First-principles data

DFT-r2SCAN predicts that F at a vacancy of Cu near Cu on Al's site in AlCu [C2/m] (one Al(2d) atom replaced, β of 125°) (remark: not checked against measurements) has a formation energy relative to that of off-center F on Al's site, at the 2d Al site of -0.71 eV.